1. YSi2TaO8 (I-4m2, #119): DFT (LDA) lowest optical phonon at the zone centre (negative if imaginary) 106.9 cm⁻¹, mean electronic relative permittivity 4.171, long-wavelength refractive index (mean over directions) 2.042, birefringence (extraordinary less ordinary index) 0.077
2. calcium cadmium zinc sulfide (CaCdZnS3) (P3m1, #156): DFT-PBE lowest optical phonon at the zone centre (negative if imaginary) 31.46 cm⁻¹, mean electronic relative permittivity 5.241, long-wavelength refractive index (mean over directions) 2.289
3. Rb2Au2Zr2PN3 (Fmm2, #42): PET-OMAD-S (machine-learned potential) lowest optical phonon at the zone centre (negative if imaginary) -73.43 cm⁻¹
4. SiGe (P-3m1), -2.4% biaxial strain in the (0001) plane: Tersoff (force field) lowest optical phonon at the zone centre (negative if imaginary) 89.13 cm⁻¹
5. Cd2SeS (P-4m2), +1.5% biaxial strain in the (001) plane, other dimensions held: Stillinger-Weber (force field) lowest optical phonon at the zone centre (negative if imaginary) 116.3 cm⁻¹
6. Ti2GeO6 (C222, #21), +2.4% uniaxial deformation along [100], cell otherwise fixed: DFT-PBEsol lowest optical phonon at the zone centre (negative if imaginary) 48.45 cm⁻¹, mean electronic relative permittivity 3.242, long-wavelength refractive index (mean over directions) 1.800
7. YPtBi (F-43m), -4.5% biaxial strain in the (111) plane, other dimensions held: DFT-PBEsol lowest optical phonon at the zone centre (negative if imaginary) 133.7 cm⁻¹
8. NiCuAl2 (P2/m): EAM (force field) (remark: doubtful: it relaxed to a cell whose proportions differ from the given one's by over 8%) lowest optical phonon at the zone centre (negative if imaginary) 83.03 cm⁻¹
9. SnSi2Ge3 (I-4m2), +1.5% biaxial strain in the (001) plane, other dimensions held: DFT-PBE lowest optical phonon at the zone centre (negative if imaginary) 65.08 cm⁻¹
10. intermetallic AlCo (R-3m, #166): DFT-PBE lowest optical phonon at the zone centre (negative if imaginary) 202.4 cm⁻¹
11. lithium niobium oxide (LiNbO2) (P6_3/mmc, #194), +1% (0001) biaxial strain, out-of-plane dimension fixed: WC lowest optical phonon at the zone centre (negative if imaginary) 63.68 cm⁻¹
12. BaZnF4 (Cmc21), +1% uniaxial strain along [100]: DFT-PBEsol lowest optical phonon at the zone centre (negative if imaginary) 49.74 cm⁻¹, mean electronic relative permittivity 2.571, long-wavelength refractive index (mean over directions) 1.603; vs experiment: unstrained BaZnF4 (Cmc21): refractive index = 1.517 (at 530 nm, along c)
13. indium nitride (InN): GFN1-xTB (tight binding) lowest optical phonon at the zone centre (negative if imaginary) 67.88 cm⁻¹
14. ordered Al0.2Sc0.8N (I4/m, #87): DFT-PBEsol lowest optical phonon at the zone centre (negative if imaginary) 111.2 cm⁻¹
15. SnGe2S3 (P4/mmm, #123): DFT (LDA) lowest optical phonon at the zone centre (negative if imaginary) -103.1 cm⁻¹
16. strontium calcium oxide (Sr2CaO3) (P-3m1, #164), +2.4% (0001) biaxial strain, out-of-plane dimension fixed: DFT-PBE lowest optical phonon at the zone centre (negative if imaginary) 86.10 cm⁻¹, mean electronic relative permittivity 3.808, long-wavelength refractive index (mean over directions) 1.951, birefringence (extraordinary less ordinary index) -0.011
17. HfGeN2 (P4/mmm, #123): PET-OMAD-S (machine-learned potential) lowest optical phonon at the zone centre (negative if imaginary) -121.4 cm⁻¹
18. trigonal Te (P3_121, #152), -2.4% (0001) biaxial strain: r2SCAN+D3(BJ) lowest optical phonon at the zone centre (negative if imaginary) 88.14 cm⁻¹
19. YGa2N3 (P-3m1): DFT-PBE lowest optical phonon at the zone centre (negative if imaginary) -164.6 cm⁻¹
20. alpha-cristobalite SiO2 (P4_12_12, #92), strained +2.25% in shear between [110] and [001]: MACE-MPA-0+D3(BJ) (machine-learned potential) lowest optical phonon at the zone centre (negative if imaginary) 58.25 cm⁻¹
21. delta2-MoN: DFT-PBEsol lowest optical phonon at the zone centre (negative if imaginary) 159.1 cm⁻¹
22. ordered Ga0.6Al0.4As (R3m, #160): GFN1-xTB (tight binding) lowest optical phonon at the zone centre (negative if imaginary) 35.25 cm⁻¹
23. ordered Cd0.25Mg0.75O (P3m1, #156): PET-OMat-S (machine-learned potential) lowest optical phonon at the zone centre (negative if imaginary) 67.60 cm⁻¹
24. indium gallium aluminum oxide (InGaAl2O6) (Cm, #8), -2% (010) biaxial strain: DFT-PBEsol lowest optical phonon at the zone centre (negative if imaginary) 95.40 cm⁻¹
25. PbSiC2 (P63mc): PBE+D3 lowest optical phonon at the zone centre (negative if imaginary) 56.75 cm⁻¹
26. Cd4SSeTe2 (R3m, #160): Stillinger-Weber (force field) lowest optical phonon at the zone centre (negative if imaginary) 41.76 cm⁻¹
27. BaTiO3 (Pm-3m), on the lattice of PbTiO3: DFT-PBE lowest optical phonon at the zone centre (negative if imaginary) -141.2 cm⁻¹
28. ordered InSb0.25P0.75 (P-43m, #215): GFN1-xTB (tight binding) lowest optical phonon at the zone centre (negative if imaginary) 22.83 cm⁻¹
29. CuAsCl4 (C2/m, #12): DFT (LDA) lowest optical phonon at the zone centre (negative if imaginary) -53.02 cm⁻¹
30. intermetallic Fe2CoPt (Immm, #71): PET-OMat-S (machine-learned potential) lowest optical phonon at the zone centre (negative if imaginary) 54.08 cm⁻¹
31. niobium phosphide (NbP) (I4_1md, #109): DFT-PBE lowest optical phonon at the zone centre (negative if imaginary) 179.9 cm⁻¹
32. intermetallic CoAg (P2/m, #10): EAM (force field) lowest optical phonon at the zone centre (negative if imaginary) 32.92 cm⁻¹